Calculations on the $\mathrm{F_{O}}$–$\mathrm{Zn_{Al}}$ center in alpha-Al$_{2}$O$_{3}$ (q = -1, S = 1/2, approximately C1 symmetry) with PBEsol on HSE06 geometries (remark: this charge is never the stable one) yield a total spin-up minus spin-down population of the Al atoms of 0.27 electrons, a total spin-up minus spin-down population of the F atoms of 0.14 electrons, a total spin-up minus spin-down population of the O atoms of 0.39 electrons and a total spin-up minus spin-down population of the Zn atoms of 0.20 electrons.
With r2SCAN, we obtain for an In atom (bonded to 5 O; 3.47 Å from the defect) at an O vacancy holding one H (charge +1; as H on metal; the missing O was bonded to 3 In; nearest metals In at 2.0 Å, In at 2.3 Å, In at 3.4 Å, In at 3.6 Å and In at 3.8 Å) in amorphous In-Zn oxide (In:Zn = 2:1) (remark: not checked against measurements; a learned potential made the glass; without the cell's charged background, about 0.2 eV higher per unit of positive charge; with the core hole its sign may differ) an In 1s binding energy shift in the initial-state approximation, relative to the In mean in the pristine film of 0.16 eV and an initial-state ΔBE(In 1s) vs. the same atom without the defect of -0.01 eV.
With r²SCAN+rVV10, we obtain for a loss peak (mostly the antisymmetric N-H stretch of weakly hydrogen-bonded NH2 bonded to Si) in the infrared difference spectrum (after less before, reacting groups only, field normal to the surface, 20 cm-1 line width) of the step N-H* + HfI4 → N-HfI3* + HI on β-Si$_{3}$N$_{4}$(0001) surface terminated with 6.0 NH$_{2}$ and 6.0 NH per nm² (slab model with a cell area of 1.5 nm²) (remark: such values missed their lab check in r2SCAN+rVV10; the product may have lower forms) a harmonic vibrational wavenumber ν̃ of 3600 cm-1.
Calculations on interstitially incorporated Rh in amorphous Hf$_{2}$Si$_{2}$O$_{5}$N$_{2}$ (q = +1, mean over supercells) with r2SCAN (remark: a learned potential made the glass) yield a Bader charge of Rh at the start of migration of 0.45 e, a total magnetisation at the starting point of the migration path of 0.0 Bohr magnetons, a distance between Rh and the closest neighboring atom in the initial configuration for migration of 2.05 Å and a strain energy of the glass in the initial state of migration of 1.78 eV.
Calculations on a Ga atom (bonded to 5 O; 3.70 Å from the defect) at an O vacancy holding one H (charge -1; as H on metal; the missing O was bonded to 1 In and 3 Ga; nearest metals Ga at 1.4 Å, Ga at 2.0 Å, Ga at 2.3 Å, In at 3.1 Å and Ga at 3.3 Å) in amorphous In-Ga mixed oxide with a molar In-to-Ga ratio of 1:2 with HSE06 on r²SCAN geometries (remark: such values missed their lab check; a learned potential made the glass; metals trap two of the electrons, and in HSE06 such forms are almost never as stable as charge +1) yield a C_Q(⁷¹Ga) of 16.5 MHz.
With r²SCAN on HSE06 geometries, we obtain for a $\mathrm{Te_{O}}$ center in baddeleyite-type HfO$_{2}$ (charge +1, spin 1/2, on the O site with 3 Hf at a mean 2.08 Å, about C1 symmetry, nucleus: O with 4 Hf at 2.08 to 2.33 Å, 2.84 Å from the atom with the most spin) (remark: this charge is never the stable one; in a test radical the isotropic part was over 25% off the all-electron value) an a$_{iso}$(¹⁷O) of -10.2 MHz and an anisotropic ¹⁷O hyperfine coupling constant b (A∥ = a + 2b) of -2.28 MHz.
Calculations on the $\mathrm{O_{N}}$–$\mathrm{Si_{Al}}$ center in w-AlN (charge -1, spin 1/2, about Cs symmetry, nucleus: N with 3 Al at 1.88 to 1.91 Å and 1 Si at 1.96 Å, 1.96 Å from the atom with the most spin, mean of 2 alike) with r²SCAN on HSE06 geometries yield a ¹⁴N NQCC of 1.07 MHz and a spin density integrated over the atom's Voronoi cell of 0.055 electrons.
With r2SCAN, we obtain for a Ga atom (bonded to 4 O; 3.43 Å from the defect) at an O vacancy (charge 0; the missing O was bonded to 3 Ga; nearest metals Ga at 1.4 Å, Ga at 1.5 Å, Ga at 2.8 Å, Ga at 3.4 Å and Ga at 3.6 Å) in amorphous Ga-Zn mixed oxide with a molar Ga-to-Zn ratio of 2:1 (remark: such values missed their lab check; a learned potential made the glass; includes a lasting rearrangement of the glass) a C_Q(⁷¹Ga) of -20.4 MHz and a quadrupolar asymmetry parameter η$_{Q}$ of 0.28.